Calculated properties

Compound & Symmetry & Case & Method & Remark & Result \\
\hline
CuAuInAlTe4 & C2 & - & r2SCAN+D3(BJ) & - & cell volume per atom 29.6 Å³/atom \\
defect chalcopyrite manganese thiogallate & - & - & DFT-PBEsol & - & maximum local spin moment 4.145 Bohr magnetons \\
Hf2Te3 & R-3 & (11-20) facet, 10.3 Å thick film & DFT (r2SCAN) & - & D(E) averaged from about 0.2 eV below to about 0.2 eV above EF 0.412 states/eV per atom \\
ordered Ta0.125Nb0.875N & P-6m2 & - & PET-OMat-S (machine-learned potential) & - & G_VRH 176.7 GPa; Hill-averaged Young's modulus 449.1 GPa; maximum phonon frequency at Γ (simulation cell) 643.3 cm-1; enthalpy of mixing ΔH_mix from the P63/mmc end members NbN and TaN -3.493 meV per atom; polycrystalline Poisson's ratio ν (Hill average) 0.271; longitudinal wave speed cL in a polycrystal 7.918 km/s \\
YRhSb & F-43m & (110) facet, 4.6 Å thick film & DFT (r2SCAN) & - & D(E) averaged from about 0.2 eV below to about 0.2 eV above EF 0.700 states/eV per atom \\
In2Ga3N3As2 & Cm & - & DFT (LDA) & - & calculated energy gap 0.00 eV \\
In2Al2N3P & Pm & neutral vacancy on the Al sublattice (VAl) (next to 3 N and 1 P), 32-atom supercell & DFT (r2SCAN) & - & D(E) averaged from about 0.4 eV below to about 0.4 eV above EF 0.239 states/eV per atom \\
BaPd2Ag4 & I4/mmm & (100) surface, 3.5 Å film & hybrid DFT (HSE06) & - & calculated energy gap 0.00 eV \\
cadmium diarsenide (CdAs2) & P41212 & - & DFT (r2SCAN) & - & cell volume per atom 27.4 Å³/atom \\
RhGa4Al & I4/mcm & - & hybrid DFT (HSE06) & - & K0 100 GPa \\
La2PtSe & P63/mmc & (11-20) surface, 10.3 Å film & rev-vdW-DF2 & doubtful: it includes the strain energy of another functional's geometry & surface energy σ 1.08 J/m^2 \\
Ti5Al2N3 & R-3m & - & hybrid DFT (HSE06) & - & D(E) averaged from about 0.4 eV below to about 0.4 eV above EF 0.359 states/eV per atom \\